Computed values

Hg6Cu (R-3m) was studied in r²SCAN, where its heat of formation equals 0.14 eV/atom.

triclinic ZnCu2Al2Te6 (P1, no. 1) was studied in GGA-PBEsol, where its heat of formation equals -0.22 eV/atom.

Within WC, BiInTe3 (R3m) (remark: doubtful: it includes the strain energy of another functional's geometry) is found to have a heat of formation of -0.22 eV/atom.

Within BEEF-vdW, tetragonal Rb2MgH4 (I4/mmm, no. 139) is found to have a heat of formation of -0.25 eV/atom.